Calculated properties

Crystal, System, Theory, Remark, q_Bader(Ne) [e], max. atomic displ. (host atoms) [Å], Deformation energy of the glass [eV]
non-crystalline Ta2O5, "one Ne atom, static, min.-energy site, 1 cell, d(center–nearest atom) = 2.55 Å in pristine glass, min. contact d(Ne···O) = 2.63 Å", r2SCAN+rVV10, a learned potential made the glass, -0.03, 0.11, 0.02